DFT-HSE06 run on Be₂Zn₃S₄Se (I4̄m2) finished: calculated smallest direct gap = 3.925 eV
MS1 run on C₇H₄BrNO (P2₁) finished: calculated smallest direct gap = 2.963 eV
HSEsol run on PdTa₂S₆ (C2/m), ε_biax = +3% in the (100) plane, all other strains zero finished: calculated smallest direct gap = 1.039 eV
DFT-HSE06 run on ordered Hf₀.₇₅Ti₀.₂₅O₂ (R3̄m), external pressure of 4 GPa finished: calculated smallest direct gap = 3.722 eV
r²SCAN+D4 run on AgBC₄As₄ (P4̄3m) finished: calculated smallest direct gap = 2.861 eV
DFT-HSE06 run on GeSb₄S₇ (P3̄m1) finished: calculated smallest direct gap = 0.782 eV
DFT-HSE06 run on ordered Mg₀.₅Hg₀.₅S (Cm), -1% (001) biaxial strain finished: calculated smallest direct gap = 2.078 eV, energy relative to the unstrained cell = 1.041 meV/atom, mean in-plane stress, positive in tension = -0.694 GPa
DFT-HSE06 run on Zn₂Be₂MgS₅ (R3m), -2% (101̄0) biaxial strain finished: calculated smallest direct gap = 4.086 eV, energy relative to the unstrained cell = 7.723 meV/atom, mean in-plane stress, positive in tension = -3.266 GPa